Computed values

| Compound | Space group | System | Theory | Remark | Result |
|---|---|---|---|---|---|
| Cs₂KCrBr₆(110) surface | Fm-3m | 15.7 Å film | HSE12 | - | valence band maximum below the vacuum level 6.8 eV |
| TaPdCu₄ | F-43m | neutral copper vacancy, 24-atom cell, from the pure elements | r2SCAN+SOC | - | E_form 0.9 eV |
| CoCu5Al4 | C2/m | - | PBEsol+DMFT | - | maximum PM-phase persistent d-shell moment 0.723 μ_B; maximum instantaneous local moment of a d shell 1.521 μ_B; quasiparticle mass enhancement 1.655 |
| Au₄In₃Sn₃ | P3m1 | - | r²SCAN | - | formation energy from the elements -0.2 eV per atom |
| Ta2WVS8 | Pmm2 | Te substituting for S (next to 1 Ta and 2 V), 1 in 16 | r2SCAN+D3(BJ) | - | lattice parameter a 3.276 angstrom; b lattice parameter 12.46 angstrom; cell length c 5.674 angstrom; mean dopant-site bond length (CN = 3) 2.722 angstrom; per-atom volume change ΔV/V_0 2.979 % |
| SrRhIrGe₂ | I-4m2 | neutral rhodium vacancy, 25-atom cell | HSE06 | - | density of states N(E) averaged over approximately E_F ± 0.4 eV 0.246 states/eV per atom |
| pyrite-type GeN₂ | - | iridium at the germanium position, 1 in 8 | r²SCAN | - | lattice parameter a 4.704 angstrom; mean dopant-site bond length (CN = 6) 2.045 angstrom; per-atom volume change ΔV/V_0 1.669 % |
| Ta3WC3 | R3m | neutral W interstitial, 28-atom cell, from the pure elements | r²SCAN | doubtful | E_form 9.7 eV |
| LiMnSb | P4/nmm | neutral interstitial antimony, 24-atom cell | mTASK | doubtful: the moment doesn't fit the electron count, so bands are partly filled on this k-mesh | cell spin magnetic moment 0.555 μ_B; largest local magnetic moment (spin contribution) 4.459 μ_B |
| CaLa₂HfO₆(010) surface | P2₁/c | 9.0 Å film | HSE06 | - | calculated energy band gap 4.4 eV |
| delafossite copper aluminum dioxide(11-20) surface | R-3m | 8.5 Å film | PET-OMat-S (machine-learned potential) | - | surface energy γ 1.3 J m-2 |
| ZrTi₆Sn₄ | R-3m | - | r²SCAN | - | lattice parameter a 5.702 angstrom; cell length c 22.55 angstrom |